At the transition-state theory on optB88-vdW//r2SCAN+rVV10 (no better than guessing on published processes) level, the initial uptake of MoO2Cl2 after the inhibitor pyridine (100 Pa; a layer with a one-molecule gap in each cell wherever it stays) on pristine TiN(100) against an amorphous HfO2 surface carrying 6.7 OH groups per nm² (under 10 Pa of precursor) (remark: r2SCAN+rVV10 missed its lab check on sticking probabilities; first steps on ideal surfaces, not a film's selectivity; one patch of a glass that a learned potential made; the limits are for a further step that takes 1 s or no time; this approach missed its lab check on selectivity; uptake on TiN(100) is rough) shows a lower limit of log10 of the uptake rate on TiN(100) over that on HfO2 (250 °C) of -2.0, a lower limit of log10 of the uptake rate on TiN(100) over that on HfO2 (400 °C) of -5.6, a lower limit of log10 of the uptake rate on TiN(100) over that on HfO2 (550 °C) of -7.8, a upper limit of log10 of the uptake rate on TiN(100) over that on HfO2 (250 °C) of 0.0, a upper limit of log10 of the uptake rate on TiN(100) over that on HfO2 (400 °C) of 0.0 and a upper limit of log10 of the uptake rate on TiN(100) over that on HfO2 (550 °C) of 0.1.